crystal; case; functional; remark; result
pristine Ru(0001); "reaction [C2H5O]* + Ru(EtCp)2 → EtCp* + [C2H5O]Ru(EtCp) (Ru(EtCp)2 = bis(ethylcyclopentadienyl)ruthenium) at a full inhibitor layer of ethanol (bound by EtOH → C2H5O* + ½ H2; 5.7 per nm²), less one molecule per cell,, slab cell with a surface area of 1.57 nm²"; r2SCAN+rVV10; "not checked against measurements; the separated products may be too high"; ΔEr for non-interacting reactants going to non-interacting products 1.78 eV
pristine Cu(111); "reaction RuCp2 → C10H9Ru* + H* (by C-H scission; RuCp2 = bis(cyclopentadienyl)ruthenium) at a full inhibitor layer of 3-hexyne (bound by hexyne → C6H9* + ½ H2; 2.7 per nm²), less one molecule per cell,, slab cell with a surface area of 1.48 nm²"; rev-vdW-DF2//r2SCAN+rVV10; "not checked against measurements; the inhibitors move aside, over an unknown barrier"; reaction energy before product desorption, relative to the separated reactants -0.09 eV
hydroxylated (001) surface of monoclinic HfO2, bearing 7.6 bridging OH groups per square nanometre; "reaction O-H* + O-Hf(NEtMe)3* → (O)2Hf(NEtMe)2* + HNEtMe (later ligand exchange; following O-H* + Hf(NEtMe)4 → O-Hf(NEtMe)3* + HNEtMe; the grafted Hf is bonded to two O and one OH of the surface), lateral cell area of 1.06 nm²"; RPBE//r2SCAN+rVV10; not checked against measurements; "reaction energy ΔEr to the isolated products -0.96 eV; reaction energy to infinitely separated products (best site among those sampled) -1.00 eV; reaction energy with products still adsorbed -0.88 eV; desorption energy of the gas-phase product -0.08 eV"
the reaction CH2N* → HCN* + H* on Si-terminated PtSi(011) (axes b < a < c); -; rev-vdW-DF2; not checked against measurements; ΔE_rxn (species adsorbed separately) 0.12 eV
amorphous SiO2 with 4.1 OH/nm²; reaction O-H* + Ru(cymene)(chd) → O-Ru(chd)(cymene·H)* (Ru(cymene)(chd) = (1,3-cyclohexadiene)(p-cymene)ruthenium), slab cell with a surface area of 1.45 nm²; HSE06-D3(BJ)//r2SCAN+rVV10; "not checked against measurements; one patch of a glass that a learned potential made; the reference surface relaxed to a lower form; the slab has a lower form"; ΔE, separated reactants → adsorbed products, annealed surface -0.85 eV
amorphous Si3N4 with 4.3 NH2 and 4.3 NH per nm²; reaction N-H* + BuCHCH2 → N-(BuCHCH2·H)* (BuCHCH2 = 1-hexene), 1.16 nm² cell; HSE06-D3(BJ)//r2SCAN+rVV10; "not checked against measurements; its edge-sharing tetrahedra may be unusually reactive; one patch of a glass that a learned potential made; the slab has a lower form"; reaction energy before product desorption, relative to the separated reactants -1.18 eV
breakdown of CHNH2 already adsorbed on Al/Co-terminated CoAl(110) into NH2* and CH*; -; r2SCAN+rVV10//rev-vdW-DF2; "not checked against measurements; the slab's lower magnetic state isn't used"; ΔE_rxn (species adsorbed separately) -0.67 eV
the reaction TiBr4* → TiBr3* + Br* on Si-terminated TiSi(210) (axes b < c < a); -; RPBE//rev-vdW-DF2; this method puts whole depositions too far uphill; ΔE_rxn (species adsorbed separately) -0.53 eV
Si(100)-(2×1):H with one H per dimer atom; "reaction Ru(C6H6)(chd) → RuC12H14(H)* (in which its Ru-C bond parts, with what it took from the surface in brackets; Ru(C6H6)(chd) = (benzene)(1,3-cyclohexadiene)ruthenium), slab cell with a surface area of 1.18 nm²"; r2SCAN+rVV10; not checked against measurements; reaction energy before product desorption, relative to the separated reactants -0.51 eV
the reaction SiH3N(CH3)2* → SiH2N(CH3)2* + H* on Si-terminated hexagonal MoSi2(10-11); -; optB88-vdW//rev-vdW-DF2; "not checked against measurements; the surface itself rearranges"; ΔE_rxn (species adsorbed separately) -1.08 eV
*CH2OH → *HCHO + *H over Mo(321); -; optB88-vdW//rev-vdW-DF2; not checked against measurements; ΔE_rxn (species adsorbed separately) -1.24 eV
*CH2CHCH2 → *CH2CHCH + *H over Ir(111); -; rev-vdW-DF2; not checked against measurements; ΔE_rxn (species adsorbed separately) -0.10 eV
4H-SiC(11-20) that is otherwise covered with H; "reaction C2H5* → H* + C2H4(g) (β-hydride elimination; the group's β H atom goes to the Si atom that bore the alkyl) at two bonded surface atoms (Si-C2H5 and C-H), lateral cell area of 1.07 nm²"; rev-vdW-DF2//r2SCAN+rVV10; not checked against measurements; "reaction energy ΔEr to the isolated products 1.38 eV; reaction energy with products still adsorbed 1.19 eV; desorption energy of the gas-phase product 0.19 eV"
dissociation of adsorbed SiBr2Cl2 into SiBr2Cl* and Cl* on Si-terminated C54 TiSi2(111); -; rev-vdW-DF2; not checked against measurements; ΔE_rxn (species adsorbed separately) -0.85 eV
chlorine transfer from adsorbed Ta(NH)Cl5 to the N-terminated ε-TaN(10-11) surface to form adsorbed Ta(NH)Cl4; -; rev-vdW-DF2; "this method puts whole depositions too far uphill; a bond is so stretched that an adsorbate may be little more than its pieces"; ΔE_rxn (species adsorbed separately) -2.36 eV
CHC(a) → C2(a) + H(a) on Al3Sc(111)-Al/Sc; -; optB88-vdW//rev-vdW-DF2; "not checked against measurements; the surface itself rearranges"; ΔE_rxn (species adsorbed separately) -0.26 eV
I atom transfer from adsorbed SiH3I to the Si-terminated NbSi2(10-12) surface, leaving SiH3*; -; rev-vdW-DF2; not checked against measurements; ΔE_rxn (species adsorbed separately) -1.44 eV
the reaction CH2NC(CH3)NC* → CHNC(CH3)NC* + H* on Co/Si-terminated CoSi(100); -; rev-vdW-DF2; not checked against measurements; ΔE_rxn (species adsorbed separately) 0.38 eV
hydrogen-passivated (2×1) reconstruction of the silicon (001) surface, outside the reaction site; "reaction PH2* + H* → PH* + H2(g) (elimination from an adsorbed fragment; the group's H leaves with the other site's H) at the two atoms of one dimer (Ge-PH2 and Ge-H), lateral cell area of 2.36 nm²"; RPBE//r2SCAN+rVV10; "not checked against measurements; the path's product lies well above the lowest"; reaction energy with products still adsorbed 1.86 eV
TiCl4(a) → TiCl3(a) + Cl(a) on TiN(100)-N/Ti; -; RPBE//rev-vdW-DF2; this method puts whole depositions too far uphill; ΔE_rxn (species adsorbed separately) 0.67 eV
the reaction Al(N(CH3)2)F2* → AlF2* + N(CH3)2* on Al-terminated RuAl(100); -; rev-vdW-DF2; this method puts whole depositions too far uphill; ΔE_rxn (species adsorbed separately) 1.03 eV
splitting of chemisorbed SiHCl2 into adsorbed SiCl2 and a hydrogen adatom on Si-terminated WSi2(112) with the tetragonal structure; -; optB88-vdW//rev-vdW-DF2; not checked against measurements; ΔE_rxn (species adsorbed separately) -0.25 eV
surface reaction RhCl(PF3)_ads → RhCl_ads + PF3_ads on Rh(111) with an I precoverage of 4.0 × 10¹⁴ atoms/cm²; lateral cell area: 1.01 nm²; RPBE//rev-vdW-DF2; this method puts whole depositions too far uphill; ΔE_rxn (species adsorbed separately) 0.08 eV
Cu2O(100) with 5.6 bridging OH per 100 Å² (model for the native oxide on copper); "reaction O-H* + HfCl4 → O-HfCl3* + HCl at a full inhibitor layer of acetic acid (bound by AcOH + OH* → C2H3O2* + H2O; 5.6 per nm²), less one molecule per cell,, slab cell with a surface area of 1.43 nm²"; r2SCAN+rVV10; not checked against measurements; ΔEr for non-interacting reactants going to non-interacting products -1.10 eV